Computed values

We ran r²SCAN+U, scaled to measurement on MgAlO(BO3) [Pnma] and found that its Mn²⁺ luminescence energy from r2SCAN+U is 1.70 eV.
We ran r²SCAN+U, scaled to measurement on orthorhombic CaGa₂O₄ (monocalcium gallate) [Pna2₁] and found that its Mn²⁺ luminescence energy from r2SCAN+U is 2.16 eV.
When monoclinic magnesium cadmium sulfide (Mg₂CdS₃) [C2/m] (ion: Mn2+, site: Cd) is calculated with r²SCAN+U, scaled to measurement, the Mn²⁺ luminescence energy from r2SCAN+U is 1.93 eV.
When tetragonal Sr₂Ca₂Be₃SO₄F₁₂ [P4̄] is calculated with r²SCAN+U, scaled to measurement, the Mn²⁺ luminescence energy from r2SCAN+U is 2.57 eV.
We ran r²SCAN+U, scaled to measurement on monoclinic Au₃Mg₄Rb₃Sb₂O₁₂ [C2/m] and found that its Mn²⁺ luminescence energy from r2SCAN+U is 1.63 eV.
When tetragonal calcium tantalum oxide (Ca₃Ta₂O₈) [I4₁/a] is calculated with r²SCAN+U, scaled to measurement, the Mn²⁺ luminescence energy from r2SCAN+U is 2.39 eV.
When monoclinic lead cadmium bromide (PbCdBr₄) [P2/c] is calculated with r²SCAN+U, scaled to measurement, the Mn²⁺ luminescence energy from r2SCAN+U is 1.93 eV.
When tetragonal ordered Mg₀.₇₅Hg₀.₂₅BeF₄ [P4̄] is calculated with r²SCAN+U, scaled to measurement, the Mn²⁺ luminescence energy from r2SCAN+U is 2.49 eV.